Formula, Symmetry, Method, Remark, Highest zone-center phonon [cm-1]
InGa2Sb3, P3m1, PET-OMAD-S (machine-learned potential), without LO-TO splitting, 207